Calculated properties

Formula  Symmetry  System  Theory  Result
Hf2CrN3  I4/mmm  (001) surface, 19.7 Å film  r2SCAN  N(E) within ~0.2 eV of E_F 0.257 states/eV per atom; spin polarisation near the Fermi level 8.96 %; largest local magnetic moment (spin contribution) 2.850 μB
TaAl6  -  (101) film, about 8 Å thick ({771} on the underlying cubic axes), with In for the outermost Al  HSEsol  N(E) within ~0.2 eV of E_F 0.459 states/eV per atom
CuRu  P-6m2  -  PBEsol  N(E) within ~0.2 eV of E_F 1.203 states/eV per atom; average electron speed at the Fermi level 3.723 10⁵ m/s
Rh2Mg2Sr  P4/mbm  (100) surface, 11.6 Å slab  HISS  N(E) within ~0.2 eV of E_F 0.341 states/eV per atom
Cu2YSi2  -  thin (100)-oriented layer, ~8 Å thick, outermost Cu replaced by Ag  HISS  N(E) within ~0.2 eV of E_F 0.292 states/eV per atom
Sc5C  R-3m  (11-20) surface, 9.8 Å slab  PBEsol  N(E) within ~0.2 eV of E_F 1.361 states/eV per atom
RuLa2Ca  C2/m  (100) surface, 18.8 Å slab  PBEsol  N(E) within ~0.2 eV of E_F 0.779 states/eV per atom
PtFe2Ta  I-4m2  (100) surface, 7.4 Å slab  optB88-vdW  N(E) within ~0.2 eV of E_F 1.172 states/eV per atom; spin polarisation near the Fermi level -41.06 %; largest local magnetic moment (spin contribution) 2.760 μB
AlCuNiZr  P-6m2  (11-20) surface, 10.3 Å slab  LDA  N(E) within ~0.2 eV of E_F 0.755 states/eV per atom
PdPtLa2Mg4  Amm2  (010) surface, 10.7 Å slab  WC  N(E) within ~0.2 eV of E_F 0.750 states/eV per atom
V4SiSb2  I4/mcm  (101) surface, 10.5 Å slab  HSE06  N(E) within ~0.2 eV of E_F 0.486 states/eV per atom
PtRhLa2P2  P-6m2  (11-20) surface, 6.2 Å slab  HSE06  N(E) within ~0.2 eV of E_F 0.545 states/eV per atom